When the reaction MoCp(CO)2* → MoCp(CO)* + CO* on Mo(321) is calculated with harmonic transition-state theory on r2SCAN+rVV10//rev-vdW-DF2 (remark: the same calculation in rev-vdW-DF2 missed its lab check on barriers; the saddle has no imaginary mode on a rigid slab), the log10 of the forward rate coefficient in s⁻¹ at 200 °C is 10.3, the log10 of the forward rate coefficient in s⁻¹ at 300 °C is 10.7, the log10 of the forward rate coefficient in s⁻¹ at 400 °C is 11.0 and the log10 of the reverse rate constant in s⁻¹ at 300 °C, per site at unit coverages is 7.0.
We ran harmonic transition-state theory on RPBE//rev-vdW-DF2 on the conversion of adsorbed AlI₃ and adsorbed CuCl into adsorbed AlClI₃ and adsorbed Cu on Al-terminated θ-CuAl₂(001) (remark: further bonds break past the saddle) and found that its log10 k_fwd (s⁻¹ per site, unit coverages) at 200 °C is 8.0, its log10 k_fwd (s⁻¹ per site, unit coverages) at 300 °C is 8.9 and its log10 k_fwd (s⁻¹ per site, unit coverages) at 400 °C is 9.6.
When a nearest-neighbor Mg_Si–Sn_Si pair in low quartz (silicon dioxide) (charge state -2) is calculated with r2SCAN (remark: such values missed their lab check), the O 1s binding energy shift relative to defect-free bulk in the initial-state approximation (single atom 3.3 Å from the defect centre) is -1.89 eV, the Si 2p binding energy shift relative to defect-free bulk in the initial-state approximation (single atom 3.4 Å from the defect centre) is -2.37 eV, the Si 2p binding energy shift relative to defect-free bulk in the initial-state approximation (single atom 3.6 Å from the defect centre) is -1.60 eV, the Si 2p binding energy shift relative to defect-free bulk in the initial-state approximation (single atom 3.7 Å from the defect centre) is -2.42 eV, the Si 2p binding energy shift relative to defect-free bulk in the initial-state approximation (single atom 3.9 Å from the defect centre) is -2.49 eV and the Si 2p binding energy shift relative to defect-free bulk in the initial-state approximation (single atom 4.1 Å from the defect centre) is -1.50 eV.
We ran r2SCAN+rVV10 on the reaction HfCp(NMe2)3 → Hf(C5H5)(NMe2)2* + NMe2* (HfCp(NMe2)3 = (cyclopentadienyl)tris(dimethylamido)hafnium) at a full inhibitor layer of pyridine (bound by pyridine → pyridine*; 2.5 per nm²) on clean ruthenium (0001) surface (lateral cell area: 1.57 nm²) (remark: the inhibitors move aside, over an unknown barrier) and found that its d(Hf–N) of the reacting pair at the TS is 2.31 Å and its d(N–Ru) of the reacting pair at the TS is 3.01 Å.